Crystal	Symmetry	System	Functional	Remark	Result
rhombohedral Li₇TaO₆	R3, rhombohedral	temp. 300 K	DFT-r2SCAN	-	lattice thermal conductivity along the a axis 3.4 W/(m K); b-axis lattice thermal conductivity 3.4 W/(m K); κ_L,c 4.7 W/(m K)
rhombohedral Nd₂(C₃H₂O₆)₃·6H₂O	R32, rhombohedral	-	r2SCAN and r2SCAN+rVV10	signs depend on the cell's orientation	Pockels tensor component r11 (electronic part) -0.72 pm/V; Pockels tensor component r41 (electronic part) 0.00 pm/V
wurtzite ZnSe	P63mc	holes	r2SCAN + SOC	-	Seebeck coefficient S at room temperature and doping concentration 1e+18 cm⁻³ 475 uV/K; Seebeck coefficient S at room temperature and doping concentration 1e+19 cm⁻³ 287 uV/K; Seebeck coefficient S at room temperature and doping concentration 1e+20 cm⁻³ 135 uV/K; Seebeck coefficient S at room temperature and doping concentration 1e+21 cm⁻³ 40 uV/K
monoclinic AsTeSe	C2/m, monoclinic	-	r2SCAN + SOC	The undoped crystal's own electrons and holes change the coefficient by 10 μV/K or more up to 10¹⁹ per cm³ at 600 K and up to 10¹⁹ at 900 K, and the second set's often at heavier doping and lower temperature too. Those values hang on the gap, and on giving electrons and holes the same relaxation time. r2SCAN usually makes a gap too narrow. HSE06 gives these bands a gap of 0.43 eV	intrinsic Seebeck coefficient along the direction of highest electrical conductivity at room temperature 209 uV/K; intrinsic Seebeck coefficient along the direction of highest electrical conductivity at 600 K 205 uV/K; intrinsic Seebeck coefficient along the direction of highest electrical conductivity at 900 K 175 uV/K; Seebeck coefficient α without doping (second most conductive axis, T = 300 K) 144 uV/K; Seebeck coefficient α without doping (second most conductive axis, T = 600 K) 94 uV/K; Seebeck coefficient α without doping (second most conductive axis, T = 900 K) 116 uV/K
Ga8As7N	F-43m	N 1s core level, reference: TiN, in space group 225	DFT-r2SCAN	-	electron binding energy with the Fermi level taken as zero 397.01 eV; binding energy shift ΔE_B -0.16 eV; initial-state contribution to the core-level shift 0.23 eV; relaxation contribution to the binding energy shift -0.39 eV
cubic ErPdSb	F4̄3m, cubic	-	DFT-HSE06	-	Seebeck coefficient at zero doping and 300 K with 1/τ(E) ∝ DOS(E) 681 uV/K; Seebeck coefficient at zero doping and 600 K with 1/τ(E) ∝ DOS(E) 356 uV/K; Seebeck coefficient at zero doping and 900 K with 1/τ(E) ∝ DOS(E) 247 uV/K
O3-NaScO2	R-3m	at 600 K	DFT-r2SCAN	-	50% quantile of the κ_L-weighted phonon frequency distribution 141 cm^-1; 90% quantile of the κ_L-weighted phonon frequency distribution 347 cm^-1
triclinic C₂H₆MnO₆P₂	P1̄, triclinic	temp. 300 K	r2SCAN+rVV10	-	cutoff frequency for 50% of the phonon heat transport in 100 nm grains 57 cm^-1; cutoff frequency for 90% of the phonon heat transport in 100 nm grains 156 cm^-1
rhombohedral Ba₃LaIrO₆	R3̄c, rhombohedral	holes	r2SCAN + SOC	The holes are so heavy that they may hop rather than move in bands, which the calculation assumes	Seebeck coefficient S at room temperature and doping concentration 1e+18 cm⁻³ 755 uV/K; Seebeck coefficient S at room temperature and doping concentration 1e+19 cm⁻³ 557 uV/K; Seebeck coefficient S at room temperature and doping concentration 1e+20 cm⁻³ 358 uV/K; Seebeck coefficient S at room temperature and doping concentration 1e+21 cm⁻³ 153 uV/K
rhombohedral Co₂InSnO₆	R3, rhombohedral	temp. 600 K	r2SCAN+U	-	median free path ℓ of the phonons that carry heat 37 nm; median group velocity of heat-carrying phonons 3.3 km/s; median phonon lifetime (heat-carrying modes) 9.6 ps
orthorhombic Ba₂YScS₅	Cmc2₁, orthorhombic	holes	HSE06 + SOC	-	Seebeck coefficient S at T = 900 K and doping concentration 1e+18 cm⁻³ 650 uV/K; Seebeck coefficient S at T = 900 K and doping concentration 1e+19 cm⁻³ 452 uV/K; Seebeck coefficient S at T = 900 K and doping concentration 1e+20 cm⁻³ 261 uV/K; Seebeck coefficient S at T = 900 K and doping concentration 1e+21 cm⁻³ 106 uV/K
tetragonal Cs₂(N₃)Br	P4/mbm, tetragonal	electrons	r2SCAN + SOC	-	maximum power factor divided by relaxation time at room temperature 5.1 ×10¹⁰ W/(m K² s); maximum power factor divided by relaxation time at 600 K 17 ×10¹⁰ W/(m K² s); maximum power factor divided by relaxation time at 900 K 31 ×10¹⁰ W/(m K² s)
tetragonal DyAgTe₂	P4̄2₁m, tetragonal	holes	r2SCAN + SOC	The undoped crystal's own electrons and holes change the coefficient by 10 μV/K or more up to 10¹⁸ per cm³ at 900 K, and the second set's often at heavier doping and lower temperature too. Those values hang on the gap, and on giving electrons and holes the same relaxation time. r2SCAN usually makes a gap too narrow. In the DFT code and without spin-orbit coupling, HSE06 gives these bands a gap of 1.42 eV	maximum power factor divided by relaxation time at room temperature 6.1 ×10¹⁰ W/(m K² s); maximum power factor divided by relaxation time at 600 K 24 ×10¹⁰ W/(m K² s); maximum power factor divided by relaxation time at 900 K 48 ×10¹⁰ W/(m K² s)
cubic Zr₃Zn₃N	Fd3̄m, cubic	temp. 600 K	DFT-r2SCAN	-	median free path ℓ of the phonons that carry heat 16 nm; median group velocity of heat-carrying phonons 2.9 km/s; median phonon lifetime (heat-carrying modes) 5.5 ps
YBO2Se	Cmc21	holes	HSE06 + SOC	-	Seebeck coefficient S at T = 900 K and doping concentration 1e+18 cm⁻³ 624 uV/K; Seebeck coefficient S at T = 900 K and doping concentration 1e+19 cm⁻³ 426 uV/K; Seebeck coefficient S at T = 900 K and doping concentration 1e+20 cm⁻³ 228 uV/K; Seebeck coefficient S at T = 900 K and doping concentration 1e+21 cm⁻³ 63 uV/K
monoclinic Sr₆SeS₅	C2/m, monoclinic	temp. 300 K	r2SCAN+rVV10	-	median free path ℓ of the phonons that carry heat 68 nm; median group velocity of heat-carrying phonons 2.6 km/s; median phonon lifetime (heat-carrying modes) 27 ps